Computed values

Task: estimate the PBEsol result for In₂Al₃P₄As (R3m).
Answer: formation energy -0.4 eV per atom

Q: What does WC give for Cu3Al5 (Pm) (-3.6% biaxial strain in the (001) plane)?
A: The density of states within about 0.2 eV of the Fermi level is 0.274 states/eV per atom.

Q: What does MACE-MPA-0 (machine-learned potential) give for cubic SnTiO₃?
A: The shear modulus (Hill average) is 78.69 GPa, the Young's modulus (Hill average) is 207.0 GPa, the elastic constant C11 is 298.9 GPa, the elastic constant C12 is 130.3 GPa, the elastic constant C44 is 75.17 GPa and the Poisson's ratio (Hill average) is 0.315.

Task: estimate the HSE06@PBE result for Na₂NbNO₆ (R32).
Answer: calculated band gap 3.7 eV

Q: What does PBE give for Si (C2/m)?
A: The shear modulus (Hill average) is 53.71 GPa, the Young's modulus (Hill average) is 131.9 GPa, the Poisson's ratio (Hill average) is 0.228, the Vickers hardness (empirical estimate) is 8.111 GPa and the longitudinal speed of sound in a polycrystal is 8.345 km/s.
When Si (Fd-3m) is measured, the shear modulus is 66.2 GPa, the Young's modulus is 160 GPa (298 K), the Poisson's ratio is 0.223, the Vickers hardness is 11.7 GPa (175 g load) and the longitudinal speed of sound is 9 km/s (293 K).

Task: estimate the HSE06@PBE result for GaAlSb₂ (P4̄m2).
Answer: calculated smallest direct gap 1.140 eV

Task: estimate the r2SCAN result for PbSc2B2S7 (R32).
Answer: hole mass (harmonic mean over directions) 1.395 m_e

Q: What does LDA give for PbGe₃Se₄ (Pm)?
A: The hole mass (harmonic mean over directions) is 0.421 m_e.

Task: estimate the SevenNet-l3i5 (machine-learned potential) result for Au₂AgSn (P6̄m2).
Answer: lowest optical phonon at the zone centre (negative if imaginary) 61.04 cm⁻¹

Q: What does LDA give for Na₂ZnSe₂ (Ibam) (in the Na₂ZnS₂ lattice)?
A: The hole mass (harmonic mean over directions) is 0.424 m_e.

Q: What does TPSS give for Mg₂ZrGeO₆ (Pmm2) (remark: doubtful: it includes the strain energy of another functional's geometry)?
A: The formation energy is -2.4 eV per atom.

Task: estimate the PET-MAD-S 1.6 (machine-learned potential) result for MoW2S9 (Cmmm).
Answer: volume 27 Å³ per atom